MoSi3 (Pmma) was studied in r2SCAN meta-GGA, where its theoretical density equals 5.03 g/cm3, its E_hull (compound itself excluded from the hull) equals 123 meV per atom, its cohesive energy (E_coh) equals 5.14 eV per atom and its density of states at the Fermi level equals 0.13 per eV per atom. Within r2SCAN meta-GGA, SrW2O7 (P-1) is found to have a theoretical density of 6.50 g/cm3, an E_hull (compound itself excluded from the hull) of 63 meV per atom and a cohesive energy (E_coh) of 6.36 eV per atom. Within r2SCAN meta-GGA, NaLiMn₂As₂ (P4/nmm) is found to have a theoretical density of 4.22 g/cm3, an E_hull (compound itself excluded from the hull) of 6 meV per atom and a cohesive energy (E_coh) of 3.17 eV per atom. Within r2SCAN meta-GGA, MnFeGe (P-3m1) is found to have a theoretical density of 7.73 g/cm3, a cohesive energy (E_coh) of 3.98 eV per atom and a density of states at the Fermi level of 0.565 per eV per atom. RuInSn₂ (I4/mmm) (spin-unpolarized) was studied in r2SCAN meta-GGA, where its theoretical density equals 8.21 g/cm3, its cohesive energy (E_coh) equals 3.87 eV per atom and its density of states at the Fermi level equals 0.401 per eV per atom. Within r2SCAN+rVV10, CuAu-ordered GaSb₀.₅As₀.₅ (P4̄m2) is found to have a theoretical density of 5.49 g/cm3, an E_hull (compound itself excluded from the hull) of 35 meV per atom and a cohesive energy (E_coh) of 3.27 eV per atom. Within r2SCAN+rVV10, Cs₅InTe₄ (I222) is found to have a theoretical density of 3.95 g/cm3, an E_hull (compound itself excluded from the hull) of 33 meV per atom and a cohesive energy (E_coh) of 2.79 eV per atom. ZrNb₂O₇ (P2₁/c) was studied in r2SCAN+rVV10, where its theoretical density equals 5.46 g/cm3, its E_hull (compound itself excluded from the hull) equals 18 meV per atom and its cohesive energy (E_coh) equals 7.12 eV per atom. Within r2SCAN+rVV10, As₂S₅ (Fdd2) is found to have a theoretical density of 2.67 g/cm3, an E_hull (compound itself excluded from the hull) of 65 meV per atom and a cohesive energy (E_coh) of 3.13 eV per atom. Ti₂TaNb₇Te₁₆ (P6̄m2) was studied in r2SCAN+rVV10, where its theoretical density equals 7.40 g/cm3, its E_hull (compound itself excluded from the hull) equals 2 meV per atom, its cohesive energy (E_coh) equals 4.68 eV per atom and its density of states at the Fermi level equals 0.37 per eV per atom. Within r2SCAN meta-GGA, Sr₂NiGa₅Si (Ama2) is found to have a theoretical density of 5.44 g/cm3, an E_hull (compound itself excluded from the hull) of 55 meV per atom, a cohesive energy (E_coh) of 3.50 eV per atom and a density of states at the Fermi level of 0.37 per eV per atom. Within r2SCAN+rVV10, Ru₃Bi₅ (P1̄) is found to have a theoretical density of 10.15 g/cm3, an E_hull (compound itself excluded from the hull) of 51 meV per atom, a cohesive energy (E_coh) of 4.05 eV per atom and a density of states at the Fermi level of 0.37 per eV per atom. Within r2SCAN meta-GGA, Pt2MnAl (I4/mmm) is found to have a theoretical density of 13.51 g/cm3, an E_hull (compound itself excluded from the hull) of 28 meV per atom, a cohesive energy (E_coh) of 5.45 eV per atom and a density of states at the Fermi level of 0.26 per eV per atom. Gd₂IrO₅ (Immm) was studied in r2SCAN meta-GGA, where its theoretical density equals 7.78 g/cm3, its E_hull (compound itself excluded from the hull) equals 172 meV per atom, its cohesive energy (E_coh) equals 6.20 eV per atom and its density of states at the Fermi level equals 0.18 per eV per atom. Z-phase CrTaN (P4/nmm) was studied in r2SCAN meta-GGA, where its theoretical density equals 12.31 g/cm3, its E_hull (compound itself excluded from the hull) equals 84 meV per atom, its cohesive energy (E_coh) equals 6.23 eV per atom and its density of states at the Fermi level equals 0.32 per eV per atom. Within r2SCAN meta-GGA, Ba₂Fe₃CdAs₄ (P4/nmm) is found to have a theoretical density of 6.24 g/cm3, an E_hull (compound itself excluded from the hull) of 34 meV per atom, a cohesive energy (E_coh) of 3.74 eV per atom and a density of states at the Fermi level of 0.03 per eV per atom.